We ran RPA+ on HSE06's orbitals on migration of the Pt interstitial in BN (zinc-blende, q = 0) (remark: HSE06's own value at that k-point differs by 0.35 eV from that with the cell's usual sampling, so the defect's levels disperse or its state differs; this method missed its lab check) and found that its E$_{mig}$ for diffusion in three dimensions is 4.12 eV.
We ran r2SCAN on Al on Ga's site next to S on N's site in wurtzite GaN (space group P63mc) and found that its pair binding energy for ($\mathrm{Al_{Ga}}$-$\mathrm{S_{N}}$) (q = +1) formed from $\mathrm{Al_{Ga}}$ (q = 0) + $\mathrm{S_{N}}$ (q = +1) (energy cost of separating the pair) is -0.09 eV.